r²SCAN run on tetragonal Zr-Nb-Rh compound Zr3NbRh2 (P4/mmm) finished: volume = 18.5 Å³/atom
r²SCAN+rVV10 run on Ra2ZrSe4 (I4/mmm) finished: volume = 32.4 Å³/atom
r²SCAN run on NiAu2Sn2 (I41/amd) finished: volume = 19.2 Å³/atom
r²SCAN run on LaYAl (P-6m2) finished: volume = 28.7 Å³/atom
r²SCAN run on Ba2Zn3Si4 (C2/m) finished: volume = 21.5 Å³/atom
r²SCAN run on Y2Si(PO4)2(P2O7) (P21212) finished: volume = 14.2 Å³/atom
r²SCAN run on Sc2RhGa (Fm-3m) finished: volume = 17.7 Å³/atom
r²SCAN run on tetragonal Ru-Pd-Pt compound RuPd4Pt15 (P4/mmm) finished: volume = 15.1 Å³/atom